DFT results

According to HSE06, Ge2Nb3SiW3 (space group P-62m) has a lowest optical-branch frequency at the BZ center (negative for an imaginary mode) of 109.5 cm^-1.
According to r2SCAN, AlB2-type HfB2 (space group P6/mmm) has a lowest optical-branch frequency at the BZ center (negative for an imaginary mode) of 445.9 cm^-1.
At the PBEsol level, Mo5W2Zr (space group I4/mmm) shows a lowest optical-branch frequency at the BZ center (negative for an imaginary mode) of 125.0 cm^-1.
According to PET-OMat-S (machine-learned potential), Co2GeZn2 (space group P-3m1) has a lowest optical-branch frequency at the BZ center (negative for an imaginary mode) of 107.7 cm^-1.
According to PBEsol, strontium tin oxide (space group Cmcm) (uniaxial [100] strain of -1.6%) has a lowest optical-branch frequency at the BZ center (negative for an imaginary mode) of 89.85 cm^-1, an orientationally averaged electronic relative permittivity εr,∞ of 4.329 and an orientationally averaged refractive index in the long-wavelength limit of 2.081.
According to MACE-MPA-0 (machine-learned potential), Ir2MoTa (space group I-4m2) has a lowest optical-branch frequency at the BZ center (negative for an imaginary mode) of 76.81 cm^-1.
According to MACE-MPA-0 (machine-learned potential), Ti3Mn (space group Immm) has a lowest optical-branch frequency at the BZ center (negative for an imaginary mode) of 120.9 cm^-1.
At the SevenNet-0 (machine-learned potential) level, Fe2Ga2Ge (space group P-3m1) (remark: not the ground state) shows a lowest optical-branch frequency at the BZ center (negative for an imaginary mode) of 76.29 cm^-1.
According to PET-OMAD-S (machine-learned potential), Sc4TiVNi6 (space group C2/m) has a lowest optical-branch frequency at the BZ center (negative for an imaginary mode) of 42.40 cm^-1.
At the HSE06 level, stannite Cu2SiTe4Zn (space group I-42m) (under 3 GPa) shows a lowest optical-branch frequency at the BZ center (negative for an imaginary mode) of 51.12 cm^-1.
According to r2SCAN, M-yttrium orthotantalate (space group C2/c) (uniaxial [100] strain of +2%) has a lowest optical-branch frequency at the BZ center (negative for an imaginary mode) of 103.9 cm^-1.
At the r2SCAN level, AlCoCuTi (space group F-43m) (remark: doubtful: a missing or small moment may come from starting with too little spin, or none) shows a lowest optical-branch frequency at the BZ center (negative for an imaginary mode) of 130.4 cm^-1.
At the PBEsol level, Cu5InSb (space group P4/mmm) shows a lowest optical-branch frequency at the BZ center (negative for an imaginary mode) of 79.32 cm^-1.
According to HSE12s, tristrontium dibismuthide (space group P-3m1) has a lowest optical-branch frequency at the BZ center (negative for an imaginary mode) of 55.83 cm^-1.
At the PET-OMAD-S (machine-learned potential) level, C2Hf2NNb (space group I4mm) shows a lowest optical-branch frequency at the BZ center (negative for an imaginary mode) of 123.0 cm^-1.
According to LDA, 1T-palladium diselenide (under 4 GPa) (remark: doubtful: the k-mesh, or the interpolation on it, may be too coarse) has a lowest optical-branch frequency at the BZ center (negative for an imaginary mode) of 120.0 cm^-1.